Computed values

| Compound | Symmetry | Case | Method | Result | measured |
|---|---|---|---|---|---|
| TaW2B | I41/amd | - | DFT (r2SCAN) | ρ 17.09 g/cm3; signed distance to the hull of all other phases (positive above) 17 meV per atom; cohesive energy of the solid 7.96 eV atom⁻¹; density of states at the Fermi energy 0.21 per eV per atom | - |
| HgCdTeSe | R3m | - | DFT (r2SCAN) | ρ 6.69 g/cm3; signed distance to the hull of all other phases (positive above) 42 meV per atom; density of states at the Fermi energy 0.00 per eV per atom | - |
| KScVO4F | Pna21 | - | DFT (r2SCAN) | ρ 2.74 g/cm3; signed distance to the hull of all other phases (positive above) -14 meV per atom; cohesive energy of the solid 5.86 eV atom⁻¹ | - |
| V4MoC4 | I4/m | - | DFT (r2SCAN) | ρ 6.41 g/cm3; signed distance to the hull of all other phases (positive above) 43 meV per atom; cohesive energy of the solid 6.61 eV atom⁻¹; density of states at the Fermi energy 0.48 per eV per atom | - |
| RhOBr | Pmmn | - | optB86b-vdW | ρ 6.17 g/cm3; signed distance to the hull of all other phases (positive above) 138 meV per atom; density of states at the Fermi energy 0.09 per eV per atom | - |
| CoNi3 | P-6m2 | - | DFT (r2SCAN) | ρ 9.23 g/cm3; signed distance to the hull of all other phases (positive above) 28 meV per atom; cohesive energy of the solid 4.66 eV atom⁻¹; density of states at the Fermi energy 1.13 per eV per atom | - |
| Ta3WSe2 | P4mm | - | DFT (r2SCAN) | ρ 12.75 g/cm3; signed distance to the hull of all other phases (positive above) 97 meV per atom; cohesive energy of the solid 6.59 eV atom⁻¹; density of states at the Fermi energy 0.90 per eV per atom | - |
| orthorhombic BaTiO3 | - | - | DFT (r2SCAN) | ρ 5.95 g/cm3; signed distance to the hull of all other phases (positive above) -40 meV per atom; cohesive energy of the solid 6.46 eV atom⁻¹ | BaTiO3 (perovskite, P4mm): density = 6.02 g/cm³ |
| Mg3Zn9As8 | I212121 | non-spin-polarized | r2SCAN+rVV10 | ρ 5.04 g/cm3; cohesive energy of the solid 2.59 eV atom⁻¹ | - |
| HBO2 | Cc | - | DFT (r2SCAN) | ρ 2.58 g/cm3; signed distance to the hull of all other phases (positive above) 47 meV per atom; cohesive energy of the solid 5.51 eV atom⁻¹ | HBO2 (cubic, P-43n): density = 2.487 g/cm³ (single crystal) |
| Mo3O7F2 | Amm2 | - | DFT (r2SCAN) | ρ 4.31 g/cm3; signed distance to the hull of all other phases (positive above) -21 meV per atom; cohesive energy of the solid 5.50 eV atom⁻¹; density of states at the Fermi energy 0.23 per eV per atom | - |
| ScSbO4 | Pnc2 | - | DFT (r2SCAN) | ρ 5.50 g/cm3; signed distance to the hull of all other phases (positive above) 8 meV per atom; cohesive energy of the solid 5.54 eV atom⁻¹ | - |
| Na8Be6Si41 | Pmm2 | - | DFT (r2SCAN) | ρ 2.19 g/cm3; cohesive energy of the solid 4.00 eV atom⁻¹; density of states at the Fermi energy 0.114 per eV per atom | - |
| CsZnBiSb | I4/mmm | - | r2SCAN+rVV10 | ρ 6.19 g/cm3; signed distance to the hull of all other phases (positive above) 60 meV per atom; cohesive energy of the solid 2.27 eV atom⁻¹; density of states at the Fermi energy 0.32 per eV per atom | - |
| Li5In10As | P4/mmm | - | r2SCAN+rVV10 | ρ 6.04 g/cm3; signed distance to the hull of all other phases (positive above) 80 meV per atom; cohesive energy of the solid 2.58 eV atom⁻¹; density of states at the Fermi energy 0.35 per eV per atom | - |
| LiB2C2 | P-3m1 | - | optB86b-vdW | ρ 2.12 g/cm3; signed distance to the hull of all other phases (positive above) 244 meV per atom; density of states at the Fermi energy 0.24 per eV per atom | - |
| CuBe6AlSe8 | F-43m | - | hybrid DFT (HSE06) | ρ 4.39 g/cm3; signed distance to the hull of all other phases (positive above) 54 meV per atom | - |
| RbAuAl2Te4 | I41/acd | - | DFT (r2SCAN) | ρ 4.93 g/cm3; signed distance to the hull of all other phases (positive above) 97 meV per atom; cohesive energy of the solid 3.15 eV atom⁻¹ | - |
| chalcopyrite CuAlTe2 | - | - | r2SCAN+rVV10 | ρ 5.31 g/cm3; signed distance to the hull of all other phases (positive above) -32 meV per atom; cohesive energy of the solid 3.62 eV atom⁻¹ | density = 5.47 g/cm³ (chalcopyrite, 298 K) |
| Tl4WO5 | P1 | non-spin-polarized | r2SCAN+rVV10 | ρ 8.17 g/cm3; cohesive energy of the solid 4.59 eV atom⁻¹ | - |
| OsO2Br2 | I4/mmm | - | r2SCAN+rVV10 | ρ 6.17 g/cm3; signed distance to the hull of all other phases (positive above) 15 meV per atom; cohesive energy of the solid 4.12 eV atom⁻¹; density of states at the Fermi energy 0.67 per eV per atom | - |
| monoclinic SrAl2O4 | - | - | DFT (r2SCAN) | ρ 3.56 g/cm3; signed distance to the hull of all other phases (positive above) -7 meV per atom; cohesive energy of the solid 6.23 eV atom⁻¹ | - |
| Li5Ni2Si2 | P-3m1 | - | DFT (r2SCAN) | ρ 3.00 g/cm3; signed distance to the hull of all other phases (positive above) 59 meV per atom; cohesive energy of the solid 3.24 eV atom⁻¹; density of states at the Fermi energy 0.36 per eV per atom | - |
| Ba3Cu26O16 | R32 | - | r2SCAN+U | ρ 5.71 g/cm3; signed distance to the hull of all other phases (positive above) 45 meV per atom | - |